First-principles data

| Compound | Symmetry | System | Functional | Distance from the Co atom to its nearest neighbour, Sb (charge 0) [Å] | Displacement of the Co atom from the lattice site (charge 0) [Å] | Distance from the Co atom to its nearest neighbour, Sb (charge -1) [Å] | Displacement of the Co atom from the lattice site (charge -1) [Å] |
|---|---|---|---|---|---|---|---|
| AlGaSb2 | P-4m2 | substitutional cobalt on the gallium site, alloy with ordered site occupancies | DFT-HSE06 | 2.59 | 0.01 | 2.60 | 0.01 |